First-principles data

With r²SCAN, we obtain for a N–vacancy defect pair (N_i–V_Si) in diplatinum silicide (Pt2Si) (I4/mmm) (in a hole beside the vacant site) (remark: not checked against measurements) a formation energy relative to that of off-center N on Si's site of -0.55 eV, a defect formation energy relative to the lowest-energy N site at the Pt-rich limit where a native defect becomes spontaneous of 0.00 eV, a defect formation energy relative to the lowest-energy N site at the Si-rich limit where a native defect becomes spontaneous of 4.46 eV and a formation energy relative to the most stable N site, at the midpoint of the chemical potential range of 2.17 eV.